DFT results

Crystal, Space group, Case, Method, Remark, Net spin moment of the cell [μB], Largest spin moment on one atom [μB]
tetragonal MnV2O4, I41/amd, "Cr_Mn, sublattice concentration 1/4", HSE, not the ground state, 35, 4.538
BaEuFe2O5, P4/mmm, "O_i^×, 36 atoms per supercell", HSE, not the ground state, 62.48, 6.051
monoclinic WO3, P21/c, "Co_W (site 1 of 2), sublattice concentration 1/8", r²SCAN, -, 3, 1.223
Sc3InN4, I4/mmm, "Si_In, sublattice concentration 1/4", r²SCAN, doubtful, 0.333, 0.049
BiGaO3, P21/c, "Mg_Ga, sublattice concentration 1/8", GGA-PBEsol, -, 1, 0.184
SrPbHf2O6, Amm2, "Au_Pb, sublattice concentration 1/4", LDA, -, 1.001, 0.465
LiThNSe, R-3m, "Pb_Li, sublattice concentration 1/8", HSE, doubtful, 0.500, 0.081
Hg3Se2Cl2, I213, "Bi_Se, sublattice concentration 1/8", r²SCAN, -, 0.997, 0.192